r²SCAN gives BaNiZnGa2 (space group P4/mmm) an E_form of -0.32 eV per atom.
r²SCAN+rVV10 gives NpBr3 (space group P63/m) an E_form of -1.95 eV per atom. When it is measured, the formation enthalpy is -725 kJ/mol (hexagonal, 298 K).